[HSE06 ΔSCF on r2SCAN+rVV10 geometries] bare GaAs(110), surface Ga atom (bonded to 3 As, and to O of the adsorbate; 0.5 Å below the adsorbate-free surface's top heavy atom; one of 2 alike) beside reacted O3 (split into O2 (on As and Ga) and O (on Ga)), coverage 0.74 per nm² (remark: its lab check passed, but had no case like this; other products may be lower): ΔBE(Ga 2p3/2) vs. the substrate peak = 0.25 eV
[r2SCAN ΔSCF on r2SCAN+rVV10 geometries] a-InGaZnO₄ functionalized with OH at 6.9 groups/nm², surface Ga atom (bonded to 3 O, and to O of the adsorbate; 1.1 Å below the adsorbate-free surface's top heavy atom) beside the adsorbed product of the step O-GaEt2* + H2O → O-GaEt(OH)* + C2H6 (earlier: GaEt3 binds at O-H and loses Et as C2H6), coverage 0.86 per nm² (remark: its lab check passed, but had no case like this; one small patch, and a learned potential made the glass; the surface is metastable, as it has a lower form; the product may have lower forms): ΔBE(Ga 2p3/2) vs. the substrate peak = 0.82 eV, initial-state component of the Ga 2p3/2 binding energy shift with respect to the substrate line = 0.32 eV, screening component of the substrate-referenced gallium 2p3/2 binding-energy shift = 0.50 eV
[r2SCAN ΔSCF on r2SCAN+rVV10 geometries] bare GaN(10-10), surface Ga atom (bonded to 3 N, and to O of the adsorbate; 0.1 Å above the adsorbate-free surface's top heavy atom) beside reacted EtOH (split into C2H5O (on Ga) and H (on N)), coverage 1.01 per nm² (remark: its lab check passed, but had no case like this; other products may be lower): ΔBE(Ga 2p3/2) vs. the substrate peak = 0.18 eV, initial-state component of the Ga 2p3/2 binding energy shift with respect to the substrate line = -0.20 eV, screening component of the substrate-referenced gallium 2p3/2 binding-energy shift = 0.38 eV